{"formula": "Ca2MgO3", "sg": "P-3m1", "xc": "r2SCAN meta-GGA", "mean atomic volume [Å³/atom]": 12}